DFT results

* α-cristobalite SiO2(101) with 4.9 single silanols per nm², band of the C-C stretch of CH3 bonded to C (mixed with the rock of CH3 bonded to C; skeletal bend at C bonded to three C and N; the highest in wavenumber of 3 such; 4 modes per cell) at the reacting site after the step O-H* + Mo(NtBu)2(NMe2)2 → O-Mo(NtBu)2(NMe2)* + HNMe2, 1.6 nm² cell: rev-vdW-DF2 (remark: such values missed their lab check in r2SCAN+rVV10; the product may have lower forms) intensity-weighted mean harmonic frequency 1196 cm^-1
* hydroxylated m-HfO2(-111) (2.3 terminal OH and 2.3 μ-OH per nm²), band of the bend of OH bonded to Hf and Ru (the higher in wavenumber of 2 such; one mode per cell) at the reacting site after the step O-H* + Ru(EtCp)(dmpd) → O-Ru(EtCp)* + Hdmpd (dmpd = 2,4-dimethylpentadienyl), 1.3 nm² cell: GGA-PBEsol (remark: such values missed their lab check in r2SCAN+rVV10; the product may have lower forms) vibrational frequency in the harmonic approximation 778 cm^-1
* a-Si3N4 with NH2 and NH surface densities of 4.3 and 4.3 nm⁻², band of the bend of NH bonded to Hf and two Si (the higher in wavenumber of 2 such; one mode per cell) at the reacting site after the step N-H* + Hf(NMe2)4 → N-Hf(NMe2)3* + HNMe2, 1.2 nm² cell: GGA-PBEsol (remark: such values missed their lab check in r2SCAN+rVV10; one small patch, and a learned potential made the glass; the product may have lower forms) vibrational frequency in the harmonic approximation 1140 cm^-1
* Si(110) slab with H atoms on the remaining surface sites, gain peak (mostly the Si-H stretch of SiH bonded to three Si) in the infrared difference spectrum (after less before, reacting groups only, field normal to the surface, 20 cm-1 line width) of the step SiH2Cl2(g) → SiH2Cl* + Cl* (at two bonded surface atoms (bare Si and bare Ge)), 1.3 nm² cell: r2SCAN+rVV10 (remark: the product may have lower forms) vibrational frequency in the harmonic approximation 2183 cm^-1
* bare molybdenum (110) substrate, band of the symmetric Mo-F stretch of F bonded to three Mo (one mode per cell) at the reacting site before the step F* + BF2* → BF3 (earlier: BF3 dissociates at its bond to F), 1.1 nm² cell: GGA-PBEsol (remark: such values missed their lab check in r2SCAN+rVV10) vibrational frequency in the harmonic approximation 406 cm^-1
* zinc-blende GaAs (space group F-43m), Be on Ga's site next to Sn on Ga's site, charge 0, Cs symmetry, local vibrational mode: the 2nd highest of 3: HSE06 at r2SCAN's lattice harmonic mode frequency ω (64-site supercell, Brillouin zone sampled at one point) 496 cm^-1